Calculated properties

According to DFT (PBEsol), Ta9Ti11Ge6C16Sb2 in R-3m has a crystallographic density D_x of 9.07 g cm⁻³, an energy above the convex hull of competing phases of 47 meV per atom and a total density of states (TDOS) at E_F of 0.30 per eV per atom.

According to r2SCAN meta-GGA, Cu3Li in Pm-3m has a crystallographic density D_x of 7.11 g cm⁻³, an energy above the convex hull of competing phases of 27 meV per atom, an E_coh of 3.32 eV per atom and a total density of states (TDOS) at E_F of 0.30 per eV per atom.

According to r2SCAN meta-GGA, Ni8Sr3CsGe2As6 in P4/mmm has an average volume per atom of 19.4 A^3/atom.

According to r2SCAN meta-GGA, CuPd6PtS8 in P-4 has an average volume per atom of 17.2 A^3/atom.